PBE run on ordered Sn0.5Ge0.5C, 2D form finished: ionization potential (IP) = 4.7 eV
PET-OMat-S (machine-learned potential) run on In3Na2Sn3 [No. 47] finished: volume per atom = 27 Å³/atom